First-principles data

Compound	System	Method	Remark	Quadrupole coupling C_Q of ⁷¹Ga [MHz]
InGaZnO4 quenched into the amorphous state at 3 K ps⁻¹	Ga atom (bonded to 5 O; 3.76 Å from the defect) at interstitial H (charge -1; as a hydroxyl; nearest metals Ga at 2.4 Å, Zn at 2.5 Å, Ga at 2.5 Å, Zn at 2.7 Å and Zn at 2.8 Å)	LAK on r2SCAN geometries	such values missed their lab check; a learned potential made the glass; it may ionize in a larger cell; metals trap two of the electrons, and in HSE06 such forms are almost never as stable as charge +1; includes a lasting rearrangement of the glass	-9.8
amorphous form of Ga2O3	Ga atom (bonded to 4 O and 1 H; to 5 O without the defect; 2.17 Å from the defect) at interstitial H (charge -1; as H on metal; nearest metals Ga at 1.6 Å, Ga at 2.2 Å, Ga at 2.5 Å, Ga at 2.6 Å and Ga at 3.2 Å)	LAK on r2SCAN geometries	such values missed their lab check; a learned potential made the glass; usually not the lowest form at this charge; includes a lasting rearrangement of the glass	19.6